Calculated properties

According to hybrid DFT (HSE06), an N vacancy in the near-interface region of a SiO2/Si3N4 heterostructure (3-coordinated site (all Si) in amorphous Si3N4, 5.0 Å away from interface 2) (remark: one site in one model; a metastable level; the glass itself may hold the carrier; this method missed its lab check; includes rebonding) has a vertical trap level E_T − E_V(a-Si3N4) for charge 0 → -1 of 3.28 eV, a relaxation energy after the vertical transition from charge 0 to -1 of 2.33 eV and a ΔQ between the relaxed geometries of charge states 0 and -1 of 6.1 amu^½ Å.